Computed values

- Cd6 Se5 Te1 (P3m1, no. 156), neutral Te_Se (site 5 of 5), 36-atom cell, from the pure elements: PET-OMat-S (machine-learned potential) formation enthalpy 0.37 eV
- Al6 As7 Ga1 (Cm, no. 8), neutral V_As (site 6 of 7), 42-atom cell, from the pure elements: r²SCAN (remark: doubtful: it includes the strain energy of another functional's geometry) formation enthalpy 4.79 eV
- S1 Se1 Zn2 (Cm, no. 8), neutral V_S (site 1 of 3), 36-atom cell, from the pure elements: PBE+rVV10L (remark: doubtful: it includes the strain energy of another functional's geometry) formation enthalpy 3.34 eV
- Li2 Nb1 O6 Ta1 (R3, no. 146), neutral Nb_Ta, 40-atom cell, from the pure elements: GGA-PBE (remark: doubtful: it includes the strain energy of another functional's geometry) formation enthalpy 0.71 eV
- rutile-type SiO2, neutral V_Si, 24-atom cell, Si-rich: GGA-PBE (remark: doubtful: it includes the strain energy of another functional's geometry) formation enthalpy 13.63 eV
- Al1 In2 N3 (P3m1, no. 156), neutral V_In (site 3 of 4), 36-atom cell, from the pure elements: r²SCAN formation enthalpy 6.32 eV
- willemite-II Si3N4 (I-43d, no. 220), neutral V_Si, 28-atom cell, N-rich: MACE-MPA-0+D3(BJ) (machine-learned potential) formation enthalpy 8.60 eV
- Ag2 Ge1 Se6 W1 (R3, no. 146), neutral V_Ag (site 2 of 2), 30-atom cell, from the pure elements: rev-vdW-DF2 (remark: doubtful: it includes the strain energy of another functional's geometry) formation enthalpy 0.27 eV
- Mo1 N1 (P63/mmc, no. 194), neutral V_Mo (site 2 of 2), 32-atom cell, N-rich: PET-OMat-S (machine-learned potential) formation enthalpy -0.94 eV
- S1 Se3 Sn2 (Pm, no. 6), neutral Sn_S, 24-atom cell, from the pure elements: PET-OMat-S+D3(BJ) (machine-learned potential) formation enthalpy 1.21 eV
- Ge1 N8 Si5 (I-4, no. 82), neutral Li_i, 28-atom cell, from the pure elements: DFT-LDA (remark: doubtful: it includes the strain energy of another functional's geometry) formation enthalpy 3.44 eV
- Fe1 La2 Mn1 Si2 (P-4m2, no. 115), neutral V_Mn, 24-atom cell, from the pure elements: DFT-LDA (remark: doubtful: it includes the strain energy of another functional's geometry) formation enthalpy 0.71 eV
- K2NiF4-type Sr2MnO4, neutral V_Mn, 28-atom cell, from the pure elements: TPSS (remark: doubtful: it includes the strain energy of another functional's geometry) formation enthalpy 9.30 eV
- cubic Cu3N, neutral V_Cu, 32-atom cell, N-rich: GGA-PBE (remark: doubtful: it includes the strain energy of another functional's geometry) formation enthalpy 0.53 eV
- Hf3S4Se2 (P-3m1), neutral Se-on-S antisite (site 1 of 2), 36-atom cell, from the pure elements: PET-OMat-S+D3(BJ) (machine-learned potential) formation enthalpy 0.55 eV
- MoNbS2Se2 (P-6m2), neutral Se-on-S antisite, 24-atom cell, from the pure elements: PET-OMAD-S (machine-learned potential) (remark: doubtful: it includes the strain energy of another functional's geometry) formation enthalpy 0.28 eV
- Sr2ZrRuO6 (I4/m), neutral O vacancy (4-fold site), 30-atom cell, from the pure elements: vdW-DF (remark: doubtful: it includes the strain energy of another functional's geometry) formation enthalpy 4.60 eV
- Al2 In1 P3 (Imm2, no. 44), neutral Al_P (next to 2 Al and 2 In), 30-atom cell, from the pure elements: MACE-MPA-0 (machine-learned potential) formation enthalpy 2.59 eV
- Fe1 Ni6 Pt1 (P4/mmm, no. 123), neutral Fe_Ni (next to 8 Ni and 4 Pt), 32-atom cell, from the pure elements: GGA-PBEsol formation enthalpy -0.20 eV
- C2 Ge3 Si3 Sn2 (Cm, no. 8), neutral Sn_Ge (next to 3 Si), 30-atom cell, from the pure elements: DFT-LDA formation enthalpy 0.84 eV
- Al1 Ga1 In2 O6 (P-6m2, no. 187), neutral V_O (next to 3 Ga), 30-atom cell, from the pure elements: SevenNet-l3i5 (machine-learned potential) formation enthalpy 4.52 eV
- Sn2GeSi (P3m1), neutral O interstitial, 32-atom cell, from the pure elements: WC (remark: doubtful: it includes the strain energy of another functional's geometry) formation enthalpy -2.07 eV
- TaNb2W4Al (P4/mmm), neutral W-on-Al antisite, 32-atom cell, from the pure elements: MACE-MPA-0 (machine-learned potential) formation enthalpy -0.82 eV
- InGa2AlP4 (P-4m2), neutral Al-on-In antisite, 32-atom cell, from the pure elements: MACE-MPA-0 (machine-learned potential) formation enthalpy -0.79 eV